Simulation summary

According to scalar-relativistic ωB97M-V, an isolated pair of neutral Ta and Au atoms (lowest electronic state found, relative to the separate atoms) (remark: not checked against measurements; lacks spin-orbit coupling, which matters here) has a V(r = 1.8 Å) of 6.176 eV, a V(r = 2 Å) of 1.022 eV and a V(r = 2.2 Å) of -1.063 eV. At the scalar-relativistic ωB97M-V level, a pair of neutral La and Au atoms in vacuum (lowest electronic state found, relative to the separate atoms) (remark: not checked against measurements) shows a V(r = 1.5 Å) of 34.63 eV, a V(r = 1.6 Å) of 21.77 eV, a V(r = 1.8 Å) of 7.994 eV, a V(r = 2 Å) of 1.863 eV, a V(r = 2.2 Å) of -0.919 eV and a V(r = 2.4 Å) of -2.232 eV. At the scalar-relativistic ωB97M-V level, a pair of neutral He and Mg atoms in vacuum (lowest electronic state found, relative to the separate atoms) (remark: not checked against measurements) shows a V(r = 0.05 Å) of 5044.0 eV, a V(r = 0.07 Å) of 3250.6 eV, a V(r = 0.1 Å) of 1968.0 eV, a V(r = 0.125 Å) of 1397.0 eV, a V(r = 0.15 Å) of 1032.9 eV and a V(r = 0.2 Å) of 613.3 eV. At the scalar-relativistic ωB97M-V level, a pair of neutral C and Te atoms in vacuum (lowest electronic state found, relative to the separate atoms) (remark: not checked against measurements) shows a V(r = 0.45 Å) of 909.1 eV, a V(r = 0.5 Å) of 680.4 eV, a V(r = 0.6 Å) of 389.5 eV, a V(r = 0.7 Å) of 232.3 eV, a V(r = 0.8 Å) of 144.8 eV and a V(r = 0.9 Å) of 93.65 eV. At the scalar-relativistic CCSD(T) level, a pair of neutral P and V atoms in vacuum (lowest electronic state found, relative to the separate atoms) (remark: not checked against measurements) shows a V(r = 0.45 Å) of 1001.6 eV, a V(r = 0.5 Å) of 747.8 eV, a V(r = 0.6 Å) of 446.3 eV, a V(r = 0.7 Å) of 284.4 eV, a V(r = 0.8 Å) of 178.7 eV and a V(r = 0.9 Å) of 108.6 eV. At the scalar-relativistic Hartree-Fock level, a pair of neutral Fe and Zr atoms in vacuum (lowest electronic state found, relative to the separate atoms) (remark: not checked against measurements) shows a V(r = 0.25 Å) of 10599.8 eV, a V(r = 0.3 Å) of 6967.3 eV, a V(r = 0.35 Å) of 4629.3 eV, a V(r = 0.4 Å) of 3220.5 eV, a V(r = 0.45 Å) of 2313.7 eV and a V(r = 0.5 Å) of 1688.6 eV. At the scalar-relativistic MP2 level, a pair of neutral Si and La atoms in vacuum (lowest electronic state found, relative to the separate atoms) (remark: not checked against measurements; less sure, as one determinant describes the pair poorly) shows a V(r = 1.5 Å) of 20.25 eV, a V(r = 1.6 Å) of 12.54 eV and a V(r = 1.8 Å) of 3.540 eV. At the scalar-relativistic r2SCAN level, a pair of neutral Si and Pt atoms in vacuum (lowest electronic state found, relative to the separate atoms) (remark: not checked against measurements; lacks spin-orbit coupling, which matters here) shows a V(r = 0.9 Å) of 194.1 eV, a V(r = 1 Å) of 119.7 eV, a V(r = 1.1 Å) of 73.09 eV, a V(r = 1.2 Å) of 43.95 eV, a V(r = 1.3 Å) of 25.14 eV and a V(r = 1.4 Å) of 13.17 eV. According to scalar-relativistic Hartree-Fock, a pair of neutral Be and Re atoms in vacuum (lowest electronic state found, relative to the separate atoms) (remark: not checked against measurements; lacks spin-orbit coupling, which matters here) has a V(r = 0.7 Å) of 163.8 eV, a V(r = 0.8 Å) of 100.2 eV, a V(r = 0.9 Å) of 62.29 eV, a V(r = 1 Å) of 39.60 eV, a V(r = 1.1 Å) of 25.77 eV and a V(r = 1.2 Å) of 17.20 eV. At the scalar-relativistic PBE0 level, a pair of neutral Se and Ir atoms in vacuum (lowest electronic state found, relative to the separate atoms) (remark: not checked against measurements) shows a V(r = 0.35 Å) of 8947.9 eV, a V(r = 0.4 Å) of 6133.3 eV, a V(r = 0.45 Å) of 4328.7 eV, a V(r = 0.5 Å) of 3092.9 eV, a V(r = 0.6 Å) of 1616.5 eV and a V(r = 0.7 Å) of 905.9 eV. At the scalar-relativistic r2SCAN level, an isolated pair of neutral F and Ca atoms (lowest electronic state found, relative to the separate atoms) (remark: not checked against measurements) shows a V(r = 1.5 Å) of -2.709 eV and a V(r = 1.6 Å) of -4.394 eV. At the scalar-relativistic r2SCAN level, a pair of neutral Fe and Cd atoms in vacuum (lowest electronic state found, relative to the separate atoms) (remark: not checked against measurements) shows a V(r = 1.3 Å) of 40.98 eV, a V(r = 1.4 Å) of 27.25 eV, a V(r = 1.5 Å) of 17.96 eV, a V(r = 1.6 Å) of 11.73 eV, a V(r = 1.8 Å) of 4.646 eV and a V(r = 2 Å) of 1.515 eV. According to scalar-relativistic CCSD(T), a pair of neutral Cs and Pt atoms in vacuum (lowest electronic state found, relative to the separate atoms) (remark: not checked against measurements; lacks spin-orbit coupling, which matters here) has a V(r = 1.2 Å) of 139.3 eV, a V(r = 1.3 Å) of 88.28 eV, a V(r = 1.4 Å) of 55.76 eV, a V(r = 1.5 Å) of 34.77 eV, a V(r = 1.6 Å) of 21.11 eV and a V(r = 1.8 Å) of 6.451 eV. According to scalar-relativistic ωB97M-V, a pair of neutral Cl and Ga atoms in vacuum (lowest electronic state found, relative to the separate atoms) (remark: not checked against measurements) has a V(r = 0.2 Å) of 9907.4 eV, a V(r = 0.25 Å) of 6138.7 eV, a V(r = 0.3 Å) of 3955.7 eV, a V(r = 0.35 Å) of 2669.9 eV, a V(r = 0.4 Å) of 1884.1 eV and a V(r = 0.45 Å) of 1379.8 eV. According to scalar-relativistic PBE0, a pair of neutral Ti and Cd atoms in vacuum (lowest electronic state found, relative to the separate atoms) (remark: not checked against measurements) has a V(r = 1.3 Å) of 41.73 eV, a V(r = 1.4 Å) of 28.69 eV, a V(r = 1.5 Å) of 19.90 eV, a V(r = 1.6 Å) of 13.67 eV, a V(r = 1.8 Å) of 6.455 eV and a V(r = 2 Å) of 2.906 eV. According to scalar-relativistic r2SCAN, an isolated pair of neutral Ar and V atoms (lowest electronic state found, relative to the separate atoms) (remark: not checked against measurements) has a V(r = 0.2 Å) of 7987.8 eV, a V(r = 0.25 Å) of 5096.3 eV, a V(r = 0.3 Å) of 3349.2 eV, a V(r = 0.35 Å) of 2290.0 eV, a V(r = 0.4 Å) of 1616.0 eV and a V(r = 0.45 Å) of 1169.4 eV.